First-principles data

At the hybrid DFT (HSE06) level, the (100) surface plane of BaLaS2F (P4/nmm) (4.2 Å thick) shows an ionization potential of 6.00 eV.